Simulation summary

Compound; Space group; Case; Method; Remark; in-plane (⊥ c) lattice thermal conductivity at 300 K [W/m-K]; Lattice thermal conductivity along the c axis at 300 K [W/m-K]
ZnInGaO4; R3m; Ca-for-Zn substitution (Ca_Zn), ordered structure, neutral charge state, defect concentration 1×10²⁰ cm⁻³; PBEsol (partly with r2SCAN force constants) + T-matrix and Boltzmann transport; "the same calculation in r2SCAN missed its lab check; the real, disordered material conducts heat much less well"; 23.1; 17.3